Calculated properties

crystal & symmetry & method & remark & computed band gap [eV] \\
\hline
Cs2CuO2 & I4/mmm & rev-vdW-DF2 & - & 0.00 \\
HoMn$_2$ & P6$_3$/mmc, hexagonal & DFT-r2SCAN & 4f levels left out & 0.00 \\